Calculated properties

Crystal, Symmetry, Functional, Interband ε_2 averaged over 800–2500 nm
cubic perovskite SrTaO3, Pm-3m, r²SCAN, 0.16